Computed values

With r2SCAN, we obtain for Mg2Cu6B in Fm-3m, cubic a λe-ph of 0.871 and an electron MFP at 300 K of 4.711 nm.